Computed values

formula; symmetry; method; volume [Å³ per atom]
Rb2SrCeTe4; P2/m; r2SCAN+rVV10; 39.8